{"formula": "aqueous conversion of [Ga(C2H7NO)(H2O)4]³⁺ (octahedral, singlet, ligand bound by 1 alcohol OH and 1 amine N, protonated at coordinated alcohol O) to [Ga(C2H7NO)(H2O)5]³⁺ (octahedral, singlet, ligand bound by 1 amine N, protonated at alcohol O)", "case": "balanced by liquid water; ligand, in any protonation state: ethanolamine", "xc": "r2SCAN-D4/SMD//B3LYP-D4 with no outer waters", "remark": "not checked against measurements", "standard Gibbs free energy change at 25 °C [kJ mol⁻¹]": 10.1}
{"formula": "aqueous conversion of [WO2(C2H4NO2)(C2H5NO2)(OH)] (distorted octahedral, singlet, ligand bound by 1 amine N and 2 carboxyl O, protonated at amine N) to [WO2(C2H4NO2)2] (octahedral, singlet, ligand bound by 2 amine N and 2 carboxyl O)", "case": "balanced by liquid water; ligand, in any protonation state: glycinate", "xc": "ωB97M-V/SMD//B3LYP-D4 with no outer waters", "remark": "not checked against measurements", "standard Gibbs free energy change at 25 °C [kJ mol⁻¹]": 10.4}
{"formula": "aqueous conversion of [Cu(CHO2)(H2O)2] (distorted T-shaped, singlet, ligand bound by 1 carboxyl O) to [Cu(CHO2)(H2O)] (linear, singlet, ligand bound by 1 carboxyl O)", "case": "balanced by liquid water; ligand, in any protonation state: formate", "xc": "r2SCAN-D4/SMD//B3LYP-D4 with no outer waters", "remark": "not checked against measurements", "standard Gibbs free energy change at 25 °C [kJ mol⁻¹]": -3.3}
{"formula": "aqueous conversion of [YCl(OH)(H2O)6]⁺ (dodecahedral, singlet) to [YCl(OH)(H2O)4]⁺ (octahedral, singlet)", "case": "balanced by liquid water", "xc": "LC-ωPBE-D3(BJ)/SMD//B3LYP-D4 with no outer waters", "remark": "not checked against measurements", "standard Gibbs free energy change at 25 °C [kJ mol⁻¹]": -6.2}
{"formula": "aqueous conversion of [YF4(OH)(H2O)2]²⁻ (pentagonal bipyramidal, singlet) to [YF4(OH)]²⁻ (trigonal bipyramidal, singlet)", "case": "balanced by liquid water", "xc": "PBE0-D3(BJ)/SMD//B3LYP-D4 with no outer waters", "remark": "not checked against measurements", "standard Gibbs free energy change at 25 °C [kJ mol⁻¹]": -21.4}
{"formula": "aqueous conversion of [Fe(H2O)6]²⁺ (octahedral, quintet) to [Fe(H2O)5]²⁺ (trigonal bipyramidal, quintet)", "case": "balanced by liquid water", "xc": "PBE0-D3(BJ)/SMD//B3LYP-D4 with no outer waters", "remark": "not checked against measurements", "standard Gibbs free energy change at 25 °C [kJ mol⁻¹]": 16.0}
{"formula": "aqueous-phase transformation of octahedral [Y(OH)₄(H₂O)₂]⁻ (S = 0) into trigonal bipyramidal [Y(OH)₄(H₂O)]⁻ (S = 0)", "case": "balanced by liquid water", "xc": "ωB97M-V/SMD//B3LYP-D4 with 12 explicit outer waters and a learned potential's vibrations", "remark": "not checked against measurements; unsure by about 10 kJ/mol", "standard Gibbs free energy change at 25 °C [kJ mol⁻¹]": 23.0}
{"formula": "aqueous conversion of [In(HCO3)(OH)(H2O)4]⁺ (octahedral, singlet, ligand bound by 1 O, protonated at O) to [In(CO3)(H2O)4]⁺ (octahedral, singlet, ligand bound by 2 O)", "case": "balanced by liquid water; ligand, in any protonation state: carbonate", "xc": "r2SCAN-D4/SMD//B3LYP-D4 with no outer waters", "remark": "not checked against measurements", "standard Gibbs free energy change at 25 °C [kJ mol⁻¹]": 21.4}
{"formula": "aqueous conversion of [Bi(H2O)8]³⁺ (square antiprismatic, singlet) to [Bi(H2O)7]³⁺ (capped trigonal prismatic, singlet)", "case": "balanced by liquid water", "xc": "ωB97M-V/SMD//B3LYP-D4 with no outer waters", "remark": "not checked against measurements", "standard Gibbs free energy change at 25 °C [kJ mol⁻¹]": 16.7}
{"formula": "aqueous conversion of [Co(NH3)4(H2O)2]²⁺ (octahedral, quartet) to [Co(NH3)4]²⁺ (tetrahedral, quartet)", "case": "balanced by liquid water", "xc": "LC-ωPBE-D3(BJ)/SMD//B3LYP-D4 with no outer waters", "remark": "not checked against measurements", "standard Gibbs free energy change at 25 °C [kJ mol⁻¹]": -18.4}
{"formula": "the aqueous conversion of [InCl2(H2O)4]⁺ (octahedral, singlet) to [InCl2(H2O)3]⁺ (trigonal bipyramidal, singlet)", "case": "balanced by liquid water", "xc": "LC-ωPBE-D3(BJ)/SMD//B3LYP-D4 with no outer waters", "remark": "not checked against measurements", "standard Gibbs free energy change at 25 °C [kJ mol⁻¹]": 18.3}
{"formula": "aqueous conversion of [Cd(HO2)(H2O)5]⁺ (octahedral, singlet, ligand bound by 1 O, protonated at O) to [Cd(H2O2)(OH)(H2O)4]⁺ (octahedral, singlet, ligand bound by 1 OH, protonated at O and coordinated O)", "case": "balanced by liquid water; ligand, in any protonation state: peroxide", "xc": "ωB97M-V/SMD//B3LYP-D4 with no outer waters", "remark": "not checked against measurements; a structure keeps a stray imaginary mode", "standard Gibbs free energy change at 25 °C [kJ mol⁻¹]": -0.9}
{"formula": "aqueous conversion of [Al(C4H2O4)(H2O)4]⁺ (octahedral, singlet, ligand bound by 2 carboxyl O) to [Al(C4H3O4)(OH)(H2O)4]⁺ (octahedral, singlet, ligand bound by 1 carboxyl O, protonated at carboxyl O)", "case": "balanced by liquid water; ligand, in any protonation state: maleate", "xc": "r2SCAN-D4/SMD//B3LYP-D4 with no outer waters", "remark": "not checked against measurements", "standard Gibbs free energy change at 25 °C [kJ mol⁻¹]": 9.1}
{"formula": "aqueous conversion of [CeF3(H2O)5]⁺ (dodecahedral, singlet) to [CeF3(H2O)6]⁺ (tricapped trigonal prismatic, singlet)", "case": "balanced by liquid water", "xc": "ωB97M-V/SMD//B3LYP-D4 with no outer waters", "remark": "not checked against measurements", "standard Gibbs free energy change at 25 °C [kJ mol⁻¹]": 16.5}
{"formula": "aqueous conversion of [MoO2(C4H5O6)(OH)(H2O)] (distorted octahedral, singlet, ligand bound by 1 alcohol OH and 1 carboxyl O, protonated at alcohol O, carboxyl O and coordinated alcohol O) to [MoO2(C4H5O6)(OH)] (octahedral, singlet, ligand bound by 1 alcohol O and 2 carboxyl O, protonated at alcohol O and carboxyl O ×2)", "case": "balanced by liquid water; ligand, in any protonation state: L-tartrate", "xc": "r2SCAN-D4/SMD//B3LYP-D4 with no outer waters", "remark": "not checked against measurements", "standard Gibbs free energy change at 25 °C [kJ mol⁻¹]": 12.1}
{"formula": "aqueous conversion of [Ce(H3SiO4)(OH)(H2O)6]⁺ (dodecahedral, doublet, ligand bound by 1 O, protonated at O ×3) to [Ce(H3SiO4)(OH)(H2O)6]⁺ (square antiprismatic, doublet, ligand bound by 1 O, protonated at O ×3)", "case": "ligand, in any protonation state: silicate", "xc": "ωB97M-V/SMD//B3LYP-D4 with 12 explicit outer waters and a learned potential's vibrations", "remark": "not checked against measurements; unsure by about 10 kJ/mol", "standard Gibbs free energy change at 25 °C [kJ mol⁻¹]": 14.0}
{"formula": "aqueous conversion of [Mn(C6H4O2)(H2O)4] (octahedral, sextet, ligand bound by 2 phenolic O) to [Mn(C6H4O2)(H2O)3] (trigonal bipyramidal, sextet, ligand bound by 2 phenolic O)", "case": "balanced by liquid water; ligand, in any protonation state: catecholate", "xc": "r2SCAN-D4/SMD//B3LYP-D4 with no outer waters", "remark": "not checked against measurements", "standard Gibbs free energy change at 25 °C [kJ mol⁻¹]": 4.9}
{"formula": "aqueous conversion of [CdF3(H2O)2]⁻ (distorted trigonal bipyramidal, singlet) to [CdF3(H2O)]⁻ (tetrahedral, singlet)", "case": "balanced by liquid water", "xc": "PBE0-D3(BJ)/SMD//B3LYP-D4 with no outer waters", "remark": "not checked against measurements", "standard Gibbs free energy change at 25 °C [kJ mol⁻¹]": -3.4}
{"formula": "aqueous conversion of [In(C3H6NO2)(H2O)4]²⁺ (octahedral, singlet, ligand bound by 1 amine N and 1 carboxyl O) to [In(C3H7NO2)(OH)(H2O)5]²⁺ (pentagonal bipyramidal, singlet, ligand bound by 1 carboxyl O, protonated at amine N)", "case": "balanced by liquid water; ligand, in any protonation state: L-alaninate", "xc": "ωB97M-V/SMD//B3LYP-D4 with no outer waters", "remark": "not checked against measurements", "standard Gibbs free energy change at 25 °C [kJ mol⁻¹]": 26.7}
{"formula": "aqueous conversion of [VOCl(H2O)4]⁺ (distorted octahedral, doublet) to [VOCl(H2O)3]⁺ (square pyramidal, doublet)", "case": "balanced by liquid water", "xc": "r2SCAN-D4/SMD//B3LYP-D4 with no outer waters", "remark": "not checked against measurements", "standard Gibbs free energy change at 25 °C [kJ mol⁻¹]": 12.9}
{"formula": "aqueous conversion of [NbO(C2H3O2)(OH)3(H2O)]⁻ (distorted octahedral, singlet, ligand bound by 1 carboxyl O) to [NbO(C2H3O2)(OH)3]⁻ (octahedral, singlet, ligand bound by 2 carboxyl O)", "case": "balanced by liquid water; ligand, in any protonation state: acetate", "xc": "r2SCAN-D4/SMD//B3LYP-D4 with no outer waters", "remark": "not checked against measurements", "standard Gibbs free energy change at 25 °C [kJ mol⁻¹]": -1.0}
{"formula": "aqueous conversion of [Ge(HO2)(OH)5]²⁻ (octahedral, singlet, ligand bound by 1 O, protonated at O) to [Ge(O2)(OH)4]²⁻ (trigonal bipyramidal, singlet, ligand bound by 1 O)", "case": "balanced by liquid water; ligand, in any protonation state: peroxide", "xc": "LC-ωPBE-D3(BJ)/SMD//B3LYP-D4 with no outer waters", "remark": "not checked against measurements", "standard Gibbs free energy change at 25 °C [kJ mol⁻¹]": 16.4}
{"formula": "aqueous conversion of [Zn(C6H4O2)(OH)(H2O)]⁻ (distorted tetrahedral, singlet, ligand bound by 2 phenolic O) to [Zn(C6H4O2)(OH)(H2O)2]⁻ (trigonal bipyramidal, singlet, ligand bound by 2 phenolic O)", "case": "balanced by liquid water; ligand, in any protonation state: catecholate", "xc": "ωB97M-V/SMD//B3LYP-D4 with no outer waters", "remark": "not checked against measurements", "standard Gibbs free energy change at 25 °C [kJ mol⁻¹]": 11.6}
{"formula": "aqueous conversion of [Pb(C6H4O2)(H2O)2] (distorted seesaw, singlet, ligand bound by 2 phenolic O) to [Pb(C6H4O2)] (bent, singlet, ligand bound by 2 phenolic O)", "case": "balanced by liquid water; ligand, in any protonation state: catecholate", "xc": "ωB97M-V/SMD//B3LYP-D4 with no outer waters", "remark": "not checked against measurements", "standard Gibbs free energy change at 25 °C [kJ mol⁻¹]": -0.7}